First-principles data

We ran GGA-PBEsol on a neutral Rb vacancy (next to 6 S) in Rb3InS3 [C2/m] (28-atom cell) and found that its net spin moment of the cell is 0.982 μB and its largest spin moment on one atom is 0.093 μB.
We ran GGA-PBEsol on the (110) surface plane of NiRu intermetallic [P4/mmm, no. 123] (thickness t = 9.0 Å) and found that its mean distance to the nearest neighbour is 2.495 Å, its distance between the film's outermost nuclei is 7.114 Å and its shortest distance between two atoms is 2.468 Å.
When the (001) surface plane of AuCuSn2 intermetallic [Pnnm, no. 58] (thickness t = 6.4 Å) is calculated with LDA, the density of states within about 0.2 eV of the Fermi level is 0.659 states/eV per atom.
When SnGe2O6 [C2] is calculated with SevenNet-l3i5 (machine-learned potential), the formation energy is -1.52 eV/atom.